Simulation summary

GGA-PBEsol run on Ca2CrTaO6 in C2/m, Pb-for-Cr substitution (Pb_Cr), 1 out of 4 (remark: not the ground state) finished: substitution energy E_sub = 4.98 eV
r²SCAN run on Ti4TaRu3Al2 in P4mm, neutral Al monovacancy (V_Al) (next to 4 Al, 2 Ru and 8 Ti), 40 atoms per supercell, pure elements as reference finished: defect formation enthalpy ΔH_f = 1.72 eV
HSE run on ordered Sn1.25Ge0.25Si1.5C in Fmm2 finished: calculated bandgap energy = 0.00 eV
optB88-vdW run on B2 IrAl in Pm-3m finished: DOS within ~0.4 eV of E_F = 0.366 states/eV per atom
r²SCAN run on VCu2, (101) film, about 10 Å thick ({331} on the underlying cubic axes), with Ag for the outermost Cu (remark: doubtful) finished: WF = 4.42 eV
PBEsol+D3(BJ) run on stannite Cu2HgSnTe4, Sb-for-Sn substitution (Sb_Sn), 1 out of 4 (remark: doubtful: it includes the strain energy of another functional's geometry) finished: substitution energy E_sub = 0.97 eV
PET-MAD-S 1.6 (machine-learned potential) run on Cd4S3Te in Cm finished: Hill shear modulus = 14.40 GPa, modulus of elasticity (Hill average) = 39.57 GPa, ν_H = 0.374, aggregate compressional wave velocity V_P = 3.754 km/s, transverse elastic wave velocity in the polycrystal = 1.685 km/s, θ_D from elastic constants = 187.3 K
r²SCAN+D3(BJ) run on Re2VSe5Te in Cm finished: volume per atom = 21.1 Å³ per atom
WC run on Mg8La, (110) surface slab, parent-cubic {100} orientation, with a thickness of about 14 Å finished: WF = 2.78 eV
optB86b-vdW run on BaSr4InAl5 in P-6m2, Sn substituting for Al (3-fold site), 1 in 20 finished: DOS within ~0.4 eV of E_F = 0.591 states/eV per atom
rVV10 run on Hf2TiTe6 in C2/m finished: volume per atom = 31.1 Å³ per atom
r²SCAN+rVV10 run on NbWAlC in P-3m1 finished: DOS within ~0.4 eV of E_F = 0.392 states/eV per atom